rev-vdW-DF2 gives splitting of an adsorbed SiC species into atomic C and atomic Si, both adsorbed on Ru(10-15) (remark: this method missed its lab check) an activation energy from the adsorbed reactant of 0.13 eV.